Computed values

| formula | space group | theory | result |
|---|---|---|---|
| triclinic Hg2F5 | #2 | r²SCAN | energy above hull 14 meV/atom; cohesive energy 2.16 eV/atom; density 8.43 g/cm³; formation energy with spin-orbit coupling -1.403 eV/atom |
| Ag3RuBr6Cl2 | C2/m | HSE | computed band gap 0.0 eV |
| KUSe3S | P21/m | r²SCAN+rVV10 | energy above hull 77 meV/atom; cohesive energy 4.21 eV/atom; density 5.58 g/cm³; formation energy with spin-orbit coupling -1.203 eV/atom |
| monoclinic Ta6Nb3Te2S3 | #11 | HSE | computed band gap with spin-orbit coupling 0.00 eV |
| monoclinic Ag3InF7 | #8 | r²SCAN | computed whole band gap of the insulating spin 1.98 eV |
| orthorhombic VMnAlB2 | #38 | r²SCAN | electrons per atom (filled shells, B 2p) 2.7; band centre from the Fermi level (filled shells, B 2p) -5.23 eV |
| monoclinic K3Bi2V3O12 | #15 | r²SCAN shifted to the HSE06 gap | refractive index at 589 nm (at 48° from a) 2.04; refractive index at 589 nm (along b) 2.08; refractive index at 589 nm (at 25° from c) 2.08 |
| orthorhombic Mg2In | #71 | r²SCAN | electrons per atom (filled shells, In 5s) 1.6; band centre from the Fermi level (filled shells, In 5s) -5.57 eV; electrons per atom (filled shells, In 5p) 3.3; band centre from the Fermi level (filled shells, In 5p) -2.82 eV |